Calculated properties

We ran LDA on Ti3Hf3C4Si2 (P3m1) and found that its electronic density of states near the Fermi level (within about 0.4 eV) is 0.285 states/eV per atom.
When In (R$\bar{3}$m) is calculated with PBE+SOC (remark: doubtful), the electronic density of states near the Fermi level (within about 0.4 eV) is 0.459 states/eV per atom.
When PbCaFe$_{2}$O$_{6}$ (P4/mmm) is calculated with SevenNet-l3i5 (machine-learned potential), the elastic stiffness c44 is 58.59 GPa.
When an atomically thin sheet of Zr$_{2}$PtSe$_{6}$ (lattice parameters set to HfZr$_{2}$Se$_{6}$ values) is calculated with PBE, the ionization energy is 5.8 eV.
We ran SevenNet-l3i5 (machine-learned potential) on ZrSiC$_{2}$ (R3m) (remark: doubtful: the cell is unstable against strain in DFT) and found that its elastic stiffness c44 is 27.18 GPa, its Poisson's ratio (Voigt–Reuss–Hill average) is 0.348, its polycrystalline P-wave velocity is 7.149 km/s, its v$_{t}$ (polycrystal) is 3.449 km/s and its θ$_{D}$ from elastic constants is 479.9 K.
When BaFeSn$_{2}$O$_{6}$ (P4/mmm) is calculated with PBE, the electronic density of states near the Fermi level (within about 0.2 eV) is 0.363 states/eV per atom, the spin polarisation near the Fermi level is -99.96 % and the maximum local spin moment is 3.590 Bohr magnetons.
When Nd$_{2}$ZnTiO$_{6}$ (P4/mmm) (external pressure of 10 GPa) is calculated with PBEsol, the volumetric strain is -4.634 %.
We ran HSE06 on cubic perovskite BaPbO$_{3}$ and found that its calculated energy gap is 0.0 eV.
We ran GFN1-xTB (tight binding) on Al$_{2}$PAs (R3m) (+0.5% [0001] uniaxial strain) and found that its total energy per atom referenced to zero strain is 0.187 meV/atom and its applied uniaxial stress (σ > 0 for tension) is 0.571 GPa.
We ran Stillinger-Weber (force field) on an atomically thin sheet of W$_{2}$SSe$_{3}$ (uniaxial strain of +3% in the sheet plane, transverse to the shortest primitive vector) and found that its total energy per atom referenced to zero strain is 10.36 meV/atom and its σ$_{2D}$ (uniaxial, tensile positive) is 3.575 N/m.
When K$_{2}$LiInCl$_{6}$ (P4/mmm) is calculated with PW91, the calculated energy gap is 1.4 eV.
We ran PBE+D3(BJ) on CdHfBr$_{6}$ (R3) and found that its electron band mass is 0.97 m0.